{"compound": "LaFe12B6", "space_group": "R-3m", "system": "(11-20) surface, ending in 3 Fe over 2 Fe", "method": "r2SCAN", "E_vac − EF [eV]": 4.38}
{"compound": "Ba4Sn3O10", "space_group": "I4/mmm", "system": "(105) surface, ending in half a plane of Ba2O over O", "method": "r2SCAN", "E_vac − EF [eV]": 4.43}